First-principles data

compound	symmetry	case	method	remark	result
monoclinic HfO2(001) with a bridging hydroxyl coverage of 7.6 OH/nm²	-	reaction O-H* + AlCl3 → O-AlCl2* + HCl (first ligand exchange), surface cell area 1.06 nm²	transition-state theory on rev-vdW-DF2//r2SCAN+rVV10	r2SCAN+rVV10 missed its lab check on barriers	log k (base 10, s⁻¹) referenced to the adsorbed state, T = 100 °C 2.5; log k (base 10, s⁻¹) referenced to the adsorbed state, T = 200 °C 4.6; log k (base 10, s⁻¹) referenced to the adsorbed state, T = 300 °C 6.0; log k (base 10, s⁻¹) referenced to the adsorbed state, T = 400 °C 7.0
α-quartz SiO2	P3221	Te on O's site, charge +1, spin 1/2, about C1 symmetry, nucleus: O with 2 Si at 1.59 to 1.63 Å, 3.19 Å from the atom with the most spin	PBEsol on HSE06 geometries	-	Fermi contact hyperfine coupling a_iso of ¹⁷O -0.48 MHz; A_dip(¹⁷O) (A∥ = A_iso + 2A_dip) -3.03 MHz; ¹⁷O quadrupole coupling constant -4.93 MHz; atomic spin population (Voronoi partitioning) 0.021 electrons
tetragonal P42/nmc ZrO2 co-doped with La on 3.12% of cation sites and H on 1.56% of anion sites	-	no applied stress, one SQS realization with cell contents Zr31LaO63H	r2SCAN+rVV10	this method missed its lab check	energy referenced to the polar Pca21 structure 31.5 meV per formula unit
tantalum incorporated at one Si lattice site 0.4 Å beneath the ZrSi2(021) surface (Si-terminated)	-	axes c < a < b, Ta relaxes off the site	rev-vdW-DF2	this method missed its lab check on pure metals; metastable, as a structure with a displaced host atom lies lower	substitution energy of Ta for Si relative to bulk Ta and bulk Si 2.82 eV; E_seg (vs. equivalent site 5.3 Å deep, negative when this site is preferred) 0.01 eV
the reaction CH3C(CH)N* → CH2C(CH)N* + H* on Co/Si-terminated CoSi2(110)	-	-	optB88-vdW//rev-vdW-DF2	the same calculation in rev-vdW-DF2 missed its lab check	forward barrier E_a,fwd, referenced to the adsorbed reactant 1.01 eV
bare Cu(110)	-	surface Cu atom (bonded to 7 Cu, and to O of the adsorbate; level with the adsorbate-free surface's top heavy atom; one of 3 alike) beside the adsorbed product of the step MoO2Cl2 → MoO2Cl* + Cl*, coverage 0.93 per nm²	PBEsol ΔSCF on r2SCAN+rVV10 geometries	its lab check passed, but had no case like this; not fully relaxed in its magnetic state; the product may have lower forms	Cu 2p3/2 core-level binding energy (CLBE, Fermi-level reference, aligned to one measured peak) 932.50 eV; XPS chemical shift of Cu 2p3/2 from the substrate component -0.31 eV
bare Rh(111) surface	-	I atom (bonded to 3 Rh of the surface) of reacted TiI4 (split into I3Ti (on Rh) and I (on Rh)), θ = 1.01 nm⁻²	RPBE ΔSCF on r2SCAN+rVV10 geometries	its lab check passed, but had no case like this; other products may be lower	I 3d5/2 core-level binding energy (CLBE, Fermi-level reference, aligned to one measured peak) 619.76 eV
initially clean α-Al2O3(1-102) surface with 8.2 O atoms per nm² each replaced by 2 F	-	removal of one surface atom as AlF3(g), surface unit cell of 1.22 nm²	r2SCAN+rVV10	not checked against measurements; a rebuilt layer, which a real surface needn't reach; an upper bound	removal energy of the most easily removed site found, with surface species providing any ligands 4.10 eV
hydrogen-terminated Ge(001)-2×1 surface	-	neutral Se atom on Ge's site, surface cell area 1.28 nm²	HSE06-D3(BJ)//r2SCAN+rVV10	r2SCAN+rVV10 missed its lab check	segregation energy to the 2nd atomic layer from the 9th (negative = energetically favored) -0.41 eV; segregation energy from the ninth to the third atomic layer (between the dimer rows), negative if favourable -0.22 eV; E_seg, 9th → 4th layer, between dimer rows (negative if favorable) -0.06 eV; ΔE(9→4) under a dimer row, negative when favorable 0.10 eV; sixth-layer segregation energy, referenced to the ninth layer, negative if favourable 0.00 eV
amorphous phase of In-Ga-Zn-O with 3:2:1 cation stoichiometry	-	O atom (bonded to 4 In; 3.26 Å from the defect) at an O vacancy with one H 2.4 Å away (charge -1; as H on metal; the missing O was bonded to 1 In, 1 Ga and 2 Zn; the metals nearest to the vacant site are In at 1.7 Å, In at 1.9 Å, Ga at 2.5 Å, In at 2.5 Å and In at 3.4 Å)	HSE06 on r2SCAN geometries	such values missed their lab check; a learned potential made the glass; it may ionize in a larger cell; metals trap two of the electrons, and in HSE06 such forms are almost never as stable as charge +1	NQCC C_Q for ¹⁷O -1.97 MHz
gas-phase abstraction Ni(Me-amd)2 + H → Ni(CH3NC(CH3)NCH2)(Me-amd) + H2	-	Me-amd: N,N'-dimethylacetamidinate	PBE0-D3(BJ)//ωB97X-D3(BJ)	the same calculation in ωB97M-V missed its lab check on transition metals' reaction enthalpies; spin-contaminated	enthalpy change from reactants to products at 298 K -80.8 kJ/mol
m-zirconium dioxide	-	tantalum replacing zirconium paired with scandium replacing zirconium (Ta_Zr–Sc_Zr), q = 0	DFT-r2SCAN	-	average Bader charge of 2 O atoms 3.1 Å from the defect center (lower-valued of 2 types at that distance) -1.31 e; net Bader charge of one oxygen atom located 3.1 Å from the center of the defect, for the higher-valued of 2 kinds of site there -1.26 e; Bader effective charge of an individual Zr atom at a distance of 3.2 Å from the defect center 2.66 e; Bader effective charge of an individual O atom at a distance of 3.2 Å from the defect center -1.29 e; Bader effective charge of an individual O atom at a distance of 3.7 Å from the defect center -1.33 e; Bader effective charge of an individual O atom at a distance of 3.9 Å from the defect center -1.35 e